First-principles data

transition-state theory on rev-vdW-DF2//r2SCAN+rVV10 (no better than guessing on published processes) run on clean Si(100)-p(2×2) with buckled dimers vs. amorphous SiO₂ with 4.1 OH/nm², initial uptake of B2H6 with no inhibitor, precursor at 10 Pa (remark: this method missed its lab check on sticking probabilities; first steps on ideal surfaces, not a film's selectivity; one patch of a glass that a learned potential made; the limits are for a further step that takes 1 s or no time; the slab has a lower form; this approach missed its lab check on selectivity; uptake on bare Si may be too low) finished: lower bound for the base-10 logarithm of the ratio of uptake rates on clean, unterminated Si versus SiO₂ at 400 °C = 3.3, lower bound for the base-10 logarithm of the ratio of uptake rates on clean, unterminated Si versus SiO₂ at 500 °C = 1.2, lower bound for the base-10 logarithm of the ratio of uptake rates on clean, unterminated Si versus SiO₂ at 600 °C = -0.3, upper bound of log₁₀ of the uptake rate on bare silicon relative to SiO₂ at 400 °C = 6.6, upper bound of log₁₀ of the uptake rate on bare silicon relative to SiO₂ at 500 °C = 5.7, upper bound of log₁₀ of the uptake rate on bare silicon relative to SiO₂ at 600 °C = 5.0